1. GaIn15N16 (I-43m, cubic): r2SCAN+rVV10 net magnetization 0.00 μB/atom
2. Ga2CuLiS4 (I-4, tetragonal): DFT (r2SCAN) net magnetization 0.00 μB/atom
3. Cr3Si-type Nb3Sb: MS2 net magnetization 0.00 μB/atom
4. TlPdAc (Pnma, orthorhombic): DFT (r2SCAN) net magnetization 0.00 μB/atom
5. Tl3CdCl5 (C2/m): r2SCAN+rVV10 net magnetization 0.00 μB/atom
6. Sr3SbO (Pm-3m, cubic): DFT (r2SCAN) net magnetization 0.00 μB/atom
7. Ti2ZrO6 (Pbcn, orthorhombic): DFT (r2SCAN) net magnetization 0.00 μB/atom
8. Na3NbO4 (sodium orthoniobate) (P2/c, monoclinic): HSEsol net magnetization 0.00 μB/atom